Simulation summary

Formula & Symmetry & Functional & Computed band gap [eV] \\
\hline
orthorhombic Cs$_{3}$RbPtTe & Pmn2$_{1}$, No. 31 & DD-r2SCANH with spin-orbit coupling & 2.95 \\
monoclinic ZrTe$_{2}$O$_{8}$ & C2/c, No. 15 & HSE & 3.05 \\